Simulation summary

Formula	Symmetry	Case	Theory	Remark	Result
cuprostibite (Cu2Sb)	-	J ∥ [1-10] on (111), single crystal, Fuchs-Sondheimer-type diffuse surfaces with p = 0	r2SCAN + a Boltzmann size-effect model	not checked against measurements; its bulk resistivity comes from a calculation that missed its lab check	resistivity of a 5 nm wide square wire at 295 K 28.1 uOhm cm; resistivity of a 10 nm wide square wire at 295 K 18.2 uOhm cm; resistivity of a 20 nm wide square wire at 295 K 13.2 uOhm cm
C16 Zr2Ni	I4/mcm	r2SCAN structure	r2SCAN + SOC	-	Sharvin conductance per unit area through the (001) plane 0.449 ×10¹⁵ S/m²; Sharvin conductance per unit area through the (100) plane 0.510 ×10¹⁵ S/m²; Sharvin conductance per unit area through the (110) plane 0.508 ×10¹⁵ S/m²; Sharvin conductance per unit area through the (101) plane 0.482 ×10¹⁵ S/m²; Sharvin conductance per unit area through the (111) plane 0.496 ×10¹⁵ S/m²
a-InGaZnO (In:Ga:Zn = 1:3:2)	-	O atom (bonded to 2 Ga and 1 Zn at 1.86 to 1.98 Å) (the higher in coupling of 2 such), pristine structure from quench run 4	LAK on r2SCAN geometries	such values missed their lab check; a learned potential made the glass	oxygen-17 quadrupolar coupling C_Q 5.89 MHz
interstitial H near the interface of amorphous Al2O3 on amorphous InGaZn4O7	-	1.2 Å into the amorphous InGaZn4O7 from interface 1, bonded to 1 O at charge +1, bonded to 1 In at charge -1	HSE	one site in one model; one charge is only metastable; the glass itself may hold the carrier; its depth differs with its charge; this method missed its lab check; includes rebonding	ΔQ (+1/-1) 14.8 amu^½ Å
gas-phase dissociative electron attachment e⁻ + SiH(NEt2)2 → Si(NEt2)2 + H⁻	-	-	ωB97M-V//ωB97X-D3(BJ)	not checked against measurements	thermochemical onset at 0 K 1.02 eV
transition structure for forming BCl2 and CH3Cl from BCl3 and CH3 by gas-phase abstraction	-	on the doublet potential energy surface	ωB97X-D3(BJ)	-	magnitude of ν_imag 234 1/cm; Hirshfeld partial charge summed over the first reactant's atoms -0.15 e; spin density summed over the first reactant's atoms 0.81
amorphous Al2O3	-	reaction Al-O + H2O → Al-OH + H-O of one molecule with one Al-O bond, at one 1.78 Å bond picked as typical, with the attacked Al bonded to 5 O, and the leaving O to 3 Al at angles of 129° and 136° to the bond, in the product	r2SCAN+rVV10	a learned potential made the glass; other bonds change too; the attacked bond doesn't fully break	distance between the attacked Al and the leaving O 1.92 angstrom; d(Al–O) between the attacked atom and the O from the molecule 1.82 angstrom; distance between the O of the molecule and the transferred H 3.24 angstrom; interatomic distance between the departing O and the migrating H 1.04 angstrom
IrGa2	Cmcm	geometry optimized at the r²SCAN level, axis convention a < c < b	r2SCAN + SOC + Boltzmann transport with a constant mean free path	the same calculation in r2SCAN missed its lab check; the mean Hall coefficient's sign depends on the scattering that is assumed; so anisotropic that a polycrystal's value can lie far from the mean	ordinary RH (B ∥ a, B → 0, 295 K) -5.17 ×10⁻¹⁰ m³/C; normal Hall coefficient at 295 K (low field along b, negative for n-type conduction) 3.09 ×10⁻¹⁰ m³/C; low-field ordinary Hall coeff. (295 K, B ∥ c, n-type negative) 2.87 ×10⁻¹⁰ m³/C; direction-averaged initial slope dρ_H/dB of the ordinary Hall resistivity at 295 K (negative if electron-like) 0.263 ×10⁻¹⁰ m³/C
clean 2×1-reconstructed Si(001) surface containing rebonded SB steps	-	reaction Si3H8(g) → SiH(SiH3)2* + H* (dissociative adsorption) at two neighbouring rebonded atoms at a step's foot (bare Si and bare Si), 4.73 nm² surface cell	HSE06-D3(BJ)//r2SCAN+rVV10	not checked against measurements; other bonds change too; the steps were kept buckled, though a level form with spins is lower in some methods	pre-reaction adsorption energy, negative when bound -1.17 eV
Pca2₁ Hf0.5Zr0.5O2 with La on 6.25% and Ta on 6.25% of the cation sites	-	biaxially strained (0%) (001) film, one Hf14Zr14La2Ta2O64 special quasi-random supercell, monodomain state, direction 1 the long axis and direction 3 the polar axis, with P measured from fluorite	GGA-PBEsol	not checked against measurements	piezoelectric tensor component e33 -1.57 C/m²; piezoelectric tensor component e31 -1.76 C/m²; piezoelectric tensor component e32 -1.52 C/m²; piezoelectric tensor component e15 -0.26 C/m²; piezoelectric tensor component e24 0.76 C/m²
CH2NCH2* → CH2NCH* + H* on Ni/Si-terminated NiSi(111)	-	-	rev-vdW-DF2	not checked against measurements	ΔrE for separately adsorbed species 0.15 eV
the aqueous oxidation of the Si-Si bond of SiH-Si across the dimer of a nine-atom cage cut from Si(100) and capped with H (a cluster model of silicon) by H2O2	-	3 further explicit waters, etchant at 1 mol/L, multistep oxidation	r2SCAN-D4/SMD//B3LYP-D4	this method missed its lab check; in ωB97M-V/SMD it lies below a neighboring minimum, so is no barrier from that side	ΔG(separated reactants → TS1) for Si-O formation with 2 H transfers at 25 °C 89.7 kJ mol⁻¹